First-principles data

linear response in r2SCAN gives VMoB2 (Amm2) (spin-orbit: if heavy) an electron-phonon coupling constant λ of 0.435.
linear response in PBEsol predicts that La4Cu (I4/m) has an electron-phonon coupling constant λ of 1.30.
linear response in PBEsol gives BaPdGa6 (P4/mmm) an electron-phonon coupling constant λ of 0.45.
linear response in r2SCAN predicts that Sc3Be2Si4 (C2/m) has an electron-phonon coupling constant λ of 0.23.